PBEsol run on Fe-Rh-Pt compound FeRhPt (P4/nmm, No. 129) finished: density of states within about 0.2 eV of the Fermi level = 1.092 states/eV per atom, spin polarisation near the Fermi level = 12.09 %, largest spin moment on one atom = 2.653 μB, magnetocrystalline anisotropy (positive for an easy axis) = 0.162 meV/atom, magnetocrystalline anisotropy per volume (positive for an easy axis) = 1.946 MJ/m³, orbital moment of the most magnetic element = 0.059 μB
LDA run on Pd5Au (P4/mmm) finished: density of states within about 0.2 eV of the Fermi level = 1.657 states/eV per atom
LDA run on Ta2Ir (I4/mmm), +2% uniaxial strain along [001], other dimensions held finished: density of states within about 0.2 eV of the Fermi level = 0.942 states/eV per atom, mean Fermi velocity = 3.849 10⁵ m/s
HSE06+D3(BJ) run on Ta2SnS2Se4 (P3m1, No. 156) finished: density of states within about 0.2 eV of the Fermi level = 0.370 states/eV per atom
PBEsol run on L12 TiPt3 (Pm-3m), -1% uniaxial strain along [110] (remark: doubtful) finished: density of states within about 0.2 eV of the Fermi level = 0.445 states/eV per atom, mean Fermi velocity = 2.455 10⁵ m/s
MS2 run on Co-Pd compound CoPd5 (C2/m, No. 12) finished: density of states within about 0.2 eV of the Fermi level = 1.101 states/eV per atom, spin polarisation near the Fermi level = -69.09 %, largest spin moment on one atom = 2.305 μB
r2SCAN run on NbRu4Al3 (Cmmm) finished: density of states within about 0.2 eV of the Fermi level = 0.414 states/eV per atom
vdW-DF3-opt1 run on Sc-Au-Tl compound Sc2AuTl (P4/mmm, No. 123) finished: density of states within about 0.2 eV of the Fermi level = 0.849 states/eV per atom, mean Fermi velocity = 3.330 10⁵ m/s